Simulation summary

When Ge7Si9 in P1 is calculated with DFT (r2SCAN), the computed Kane energy at the minimum direct band gap is 0.00 eV.
We ran an optimally tuned hybrid (PBE-based) on AgHgSeF in Pmma, no. 51 and found that its tuned short-range exact-exchange mixing parameter is 29.6 % and its quadratic spread of the Wannier function used to tune the functional is 2.77 Å².